According to rev-vdW-DF2, an ordered monolayer of the carboxylic acid C3H6O2 (R-COOH → RCOO* + ½ H2, R = ethyl) on clean iridium (111) surface (4.49 molecules per nm², 2 per cell) (remark: not checked against measurements; a thicker slab probably binds a little more strongly) has an average reaction energy per adsorbate (uncoated surface and gas as reference, negative = favourable) of -0.99 eV and a ΔE_rxn per unit area (vs uncoated surface + gas, negative if exothermic) of -4.4 eV/nm². According to rev-vdW-DF2, an ordered monolayer of the phosphonic acid C7H9O3P (R-PO(OH)2 → RPO3H* + ½ H2, R = benzyl) on clean platinum (111) surface (3.75 molecules per nm², 1 per cell) (remark: not checked against measurements; includes a rearrangement of the surface) has an average reaction energy per adsorbate (uncoated surface and gas as reference, negative = favourable) of -1.20 eV and a ΔE_rxn per unit area (vs uncoated surface + gas, negative if exothermic) of -4.5 eV/nm². At the r²SCAN+rVV10 on rev-vdW-DF2 geometries level, an ordered monolayer of the phosphonic acid C7H9O3P (R-PO(OH)2 → RPO3H* + H*, R = benzyl, H* on a surface anion) on pristine α-Al2O3(0001) (5.11 molecules per nm², 2 per cell) (remark: not checked against measurements; protons moved, so the layer isn't quite the equation's product; the molecules pull a cation off the surface, and may etch it) shows an average reaction energy per adsorbate (uncoated surface and gas as reference, negative = favourable) of -3.73 eV. At the optB88-vdW on rev-vdW-DF2 geometries level, an ordered monolayer of the phosphonic acid C6H6F9O3P (R-PO(OH)2 → RPO3H* + ½ H2, R = 1H,1H,2H,2H-perfluorohexyl) on bare (100)-oriented TiN surface (2.8 molecules per nm², 1 per cell) (remark: not checked against measurements) shows an average reaction energy per adsorbate (uncoated surface and gas as reference, negative = favourable) of -3.59 eV. At the rev-vdW-DF2 level, an ordered monolayer of the alkyne C6H10 (R-C≡CH → RCC* + ½ H2, R = butyl) on clean silver (111) surface (4.63 molecules per nm², 1 per cell) (remark: not checked against measurements) shows an average reaction energy per adsorbate (uncoated surface and gas as reference, negative = favourable) of -0.33 eV, a ΔE_rxn per unit area (vs uncoated surface + gas, negative if exothermic) of -1.5 eV/nm² and a work function of the unfunctionalized surface of 4.77 eV. According to optB88-vdW on rev-vdW-DF2 geometries, an ordered monolayer of the carboxylic acid C7H5F9O2 (R-COOH → RCOO* + ½ H2, R = 1H,1H,2H,2H-perfluorohexyl) on clean rhodium (111) surface (3.22 molecules per nm², 2 per cell) (remark: not checked against measurements) has an average reaction energy per adsorbate (uncoated surface and gas as reference, negative = favourable) of -1.58 eV. At the rev-vdW-DF2 level, an ordered monolayer of the thiol C4H10S (R-SH → RS* + H*, R = butyl, H* on a surface anion) on clean β-Ga2O3 (010) surface (1.46 molecules per nm², 1 per cell) (remark: not checked against measurements; the uncoated surface has a lower, rebuilt form) shows an average reaction energy per adsorbate (uncoated surface and gas as reference, negative = favourable) of -2.99 eV and a ΔE_rxn per unit area (vs uncoated surface + gas, negative if exothermic) of -4.3 eV/nm². At the BEEF-vdW on rev-vdW-DF2 geometries level, an ordered monolayer of the phosphonic acid C10H6F17O3P (R-PO(OH)2 → RPO3H* + H*, R = 1H,1H,2H,2H-perfluorodecyl, H* on a surface anion) on pristine (110) surface of rutile TiO2 (2.09 molecules per nm², 2 per cell) (remark: not checked against measurements; sensitive to the slab's thickness) shows an average reaction energy per adsorbate (uncoated surface and gas as reference, negative = favourable) of -2.75 eV. According to rev-vdW-DF2, an ordered monolayer of the thiol C10H5F17S (R-SH → RS* + H*, R = 1H,1H,2H,2H-perfluorodecyl, H* on a surface anion) on bare tetragonal SrTiO3(001), TiO2-ended (1.65 molecules per nm², 1 per cell) (remark: not checked against measurements) has an average reaction energy per adsorbate (uncoated surface and gas as reference, negative = favourable) of -2.10 eV and a ΔE_rxn per unit area (vs uncoated surface + gas, negative if exothermic) of -3.5 eV/nm². According to BEEF-vdW on rev-vdW-DF2 geometries, an ordered monolayer of the sulfonic acid C8H18O3S (R-SO3H → RSO3* + H*, R = octyl, H* on a surface anion) on bare GaN(10-10) (2.43 molecules per nm², 2 per cell) (remark: not checked against measurements) has an average reaction energy per adsorbate (uncoated surface and gas as reference, negative = favourable) of -4.00 eV. At the rev-vdW-DF2 level, an ordered monolayer of the phosphonic acid C10H6F17O3P (R-PO(OH)2 → RPO3H* + ½ H2, R = 1H,1H,2H,2H-perfluorodecyl) on clean palladium (111) surface (3.05 molecules per nm², 1 per cell) (remark: not checked against measurements; r2SCAN+rVV10's magnetism here may be an artefact) shows an average reaction energy per adsorbate (uncoated surface and gas as reference, negative = favourable) of -1.60 eV, a ΔE_rxn per unit area (vs uncoated surface + gas, negative if exothermic) of -4.9 eV/nm² and a work function of the unfunctionalized surface of 5.57 eV. At the BEEF-vdW on rev-vdW-DF2 geometries level, an ordered monolayer of the thiol C6H6S (R-SH → RS* + ½ H2, R = phenyl) on bare Re(0001) (4.36 molecules per nm², 2 per cell) (remark: not checked against measurements) shows an average reaction energy per adsorbate (uncoated surface and gas as reference, negative = favourable) of -1.74 eV and a work function of the unfunctionalized surface of 5.23 eV. At the BEEF-vdW on rev-vdW-DF2 geometries level, an ordered monolayer of the carboxylic acid C9H18O2 (R-COOH → RCOO* + ½ H2, R = octyl) on clean tantalum (110) surface (5.21 molecules per nm², 2 per cell) (remark: not checked against measurements; a carboxylate has bent over, and binds through its carbon too) shows an average reaction energy per adsorbate (uncoated surface and gas as reference, negative = favourable) of -3.01 eV. According to BEEF-vdW on rev-vdW-DF2 geometries, an ordered monolayer of the thiol C6H5F9S (R-SH → RS* + ½ H2, R = 1H,1H,2H,2H-perfluorohexyl) on clean aluminum (111) surface (3.63 molecules per nm², 1 per cell) (remark: not checked against measurements; a thicker slab binds a little more weakly) has an average reaction energy per adsorbate (uncoated surface and gas as reference, negative = favourable) of -1.55 eV. At the BEEF-vdW on rev-vdW-DF2 geometries level, an ordered monolayer of the aminosilane C12H29NSi (O-H* + R-SiMe2(NMe2) → O-SiMe2R* + HNMe2, R = octyl) on fully OH-capped 4H-SiC(0001) surface, one OH per topmost Si (3.05 molecules per nm², 1 per cell) (remark: not checked against measurements; on the hexagonally stacked one of this polytype's two terraces) shows an average reaction energy per adsorbate (uncoated surface and gas as reference, negative = favourable) of -0.35 eV. According to BEEF-vdW on rev-vdW-DF2 geometries, an ordered monolayer of the phosphonic acid C6H7O3P (R-PO(OH)2 → RPO3H* + ½ H2, R = phenyl) on bare (110)-oriented RuAl surface (3.99 molecules per nm², 2 per cell) (remark: not checked against measurements; r2SCAN+rVV10's magnetism here may be an artefact) has an average reaction energy per adsorbate (uncoated surface and gas as reference, negative = favourable) of -1.84 eV and a work function of the unfunctionalized surface of 4.91 eV. According to BEEF-vdW on rev-vdW-DF2 geometries, an ordered monolayer of the amine C4H11N (R-NH2 → RNH2*, R = butyl) on bare θ-TaN(0001), ending in Ta (3.84 molecules per nm², 2 per cell) (remark: not checked against measurements; the uncoated surface has a lower, rebuilt form) has an average reaction energy per adsorbate (uncoated surface and gas as reference, negative = favourable) of -1.02 eV. At the r²SCAN+rVV10 on rev-vdW-DF2 geometries level, an ordered monolayer of the carboxylic acid C9H18O2 (R-COOH → RCOO* + ½ H2, R = octyl) on clean niobium (110) surface (3.72 molecules per nm², 2 per cell) (remark: not checked against measurements; a carboxylate has bent over, and binds through its carbon too) shows an average reaction energy per adsorbate (uncoated surface and gas as reference, negative = favourable) of -4.14 eV. According to rev-vdW-DF2, an ordered monolayer of the amine C12H27N (R-NH2 → RNH2*, R = dodecyl) on bare La2O3(0001) in its hexagonal polymorph (3.74 molecules per nm², 2 per cell) (remark: not checked against measurements) has an average reaction energy per adsorbate (uncoated surface and gas as reference, negative = favourable) of -1.64 eV and a ΔE_rxn per unit area (vs uncoated surface + gas, negative if exothermic) of -6.1 eV/nm². According to BEEF-vdW on rev-vdW-DF2 geometries, an ordered monolayer of the phosphonic acid C18H39O3P (R-PO(OH)2 → RPO3H* + ½ H2, R = octadecyl) on bare Cu(110) (3.19 molecules per nm², 2 per cell) (remark: not checked against measurements; a thicker slab binds a little more weakly) has an average reaction energy per adsorbate (uncoated surface and gas as reference, negative = favourable) of -2.52 eV. At the rev-vdW-DF2 level, an ordered monolayer of the phosphonic acid C8H19O3P (R-PO(OH)2 → RPO3H* + ½ H2, R = octyl) on bare β-Mo2N(001) (3.69 molecules per nm², 2 per cell) (remark: not checked against measurements; r2SCAN+rVV10's magnetism here may be an artefact; the uncoated surface has a lower, rebuilt form; protons moved, so the layer isn't quite the equation's product) shows an average reaction energy per adsorbate (uncoated surface and gas as reference, negative = favourable) of -3.76 eV and a ΔE_rxn per unit area (vs uncoated surface + gas, negative if exothermic) of -13.9 eV/nm². At the BEEF-vdW on rev-vdW-DF2 geometries level, an ordered monolayer of the thiol C18H38S (R-SH → RS* + ½ H2, R = octadecyl) on bare (100)-oriented ZrN surface (4.77 molecules per nm², 1 per cell) (remark: not checked against measurements) shows an average reaction energy per adsorbate (uncoated surface and gas as reference, negative = favourable) of -2.85 eV and a work function of the unfunctionalized surface of 2.72 eV. According to BEEF-vdW on rev-vdW-DF2 geometries, an ordered monolayer of the carboxylic acid C9H18O2 (R-COOH → RCOO* + H*, R = octyl, H* on a surface anion) on bare (110)-oriented RuO2 surface (5.1 molecules per nm², 2 per cell) (remark: not checked against measurements; r2SCAN+rVV10's magnetism here may be an artefact; not every molecule is bonded to the surface; protons moved, so the layer isn't quite the equation's product; without spin, though the layer may be magnetic) has an average reaction energy per adsorbate (uncoated surface and gas as reference, negative = favourable) of -1.93 eV.